Calculated properties

According to r²SCAN+rVV10, monoclinic Ba2GeAs2 (P21/c) has an avg. Bader vol. (Ba) of 28.4 Å³, an avg. Bader vol. (Ge) of 23.3 Å³ and an avg. Bader vol. (As) of 37.9 Å³.

According to r²SCAN, rhombohedral SrMg4AgZn2 (R-3m) has an avg. Bader vol. (Sr) of 23.9 Å³, an avg. Bader vol. (Mg) of 11.2 Å³, an avg. Bader vol. (Ag) of 36.6 Å³ and an avg. Bader vol. (Zn) of 39.4 Å³.

At the r²SCAN+U level, orthorhombic AgNi2GaF8 (Cmmm) shows an avg. Bader vol. (Ag) of 17.7 Å³, an avg. Bader vol. (Ni) of 9.5 Å³, an avg. Bader vol. (Ga) of 6.6 Å³ and an avg. Bader vol. (F) of 13.0 Å³.

According to r²SCAN, orthorhombic Sr2Ir5Ge4 (Fmmm) has an avg. Bader vol. (Sr) of 17.9 Å³, an avg. Bader vol. (Ir) of 22.4 Å³ and an avg. Bader vol. (Ge) of 15.4 Å³.

According to r²SCAN, SrGd2O4 (Fd-3m) has an avg. Bader vol. (Sr) of 20.4 Å³, an avg. Bader vol. (Gd) of 15.0 Å³ and an avg. Bader vol. (O) of 17.9 Å³.

At the r²SCAN+U level, Ca2CuTeO6 (P21/c) shows an avg. Bader vol. (Ca) of 11.4 Å³, an avg. Bader vol. (Cu) of 9.1 Å³, an avg. Bader vol. (Te) of 8.4 Å³ and an avg. Bader vol. (O) of 12.9 Å³.

According to r²SCAN, triclinic Na2CrTi2Se6 (P-1) has an avg. Bader vol. (Na) of 9.6 Å³, an avg. Bader vol. (Cr) of 10.6 Å³, an avg. Bader vol. (Ti) of 10.1 Å³ and an avg. Bader vol. (Se) of 32.7 Å³.

According to r²SCAN, hexagonal MgZrAu (P63/mmc) has an avg. Bader vol. (Mg) of 6.7 Å³, an avg. Bader vol. (Zr) of 16.0 Å³ and an avg. Bader vol. (Au) of 36.6 Å³.

At the r²SCAN+U level, CsMo2O3(PO4)2 (P21/c) shows an avg. Bader vol. (Cs) of 36.3 Å³, an avg. Bader vol. (Mo) of 9.8 Å³, an avg. Bader vol. (P) of 2.8 Å³ and an avg. Bader vol. (O) of 16.6 Å³.

According to r²SCAN+rVV10, C6H13O3PSe (Cc) has an avg. Bader vol. (C) of 8.8 Å³, an avg. Bader vol. (H) of 6.7 Å³, an avg. Bader vol. (P) of 5.3 Å³, an avg. Bader vol. (O) of 16.2 Å³ and an avg. Bader vol. (Se) of 33.8 Å³.

At the r²SCAN level, orthorhombic Ti (Ibam) shows an avg. Bader vol. (Ti) of 17.3 Å³.

At the r²SCAN level, orthorhombic CaIn5 (Cmmm) shows an avg. Bader vol. (Ca) of 15.0 Å³ and an avg. Bader vol. (In) of 28.3 Å³.

At the r²SCAN+rVV10 level, monoclinic Ba2AlTe4 (P21/m) shows an avg. Bader vol. (Ba) of 28.5 Å³, an avg. Bader vol. (Al) of 8.3 Å³ and an avg. Bader vol. (Te) of 47.4 Å³.

According to r²SCAN+rVV10, Sr2InBi4 (I4/mmm) has an avg. Bader vol. (Sr) of 20.9 Å³, an avg. Bader vol. (In) of 29.0 Å³ and an avg. Bader vol. (Bi) of 41.6 Å³.

According to r²SCAN, CaPd3P2 (C2/m) has an avg. Bader vol. (Ca) of 12.9 Å³, an avg. Bader vol. (Pd) of 17.3 Å³ and an avg. Bader vol. (P) of 17.3 Å³.

At the r²SCAN+rVV10 level, triclinic C15H10BrFO (P-1) shows an avg. Bader vol. (C) of 10.4 Å³, an avg. Bader vol. (H) of 5.9 Å³, an avg. Bader vol. (O) of 18.0 Å³, an avg. Bader vol. (Br) of 35.6 Å³ and an avg. Bader vol. (F) of 16.8 Å³.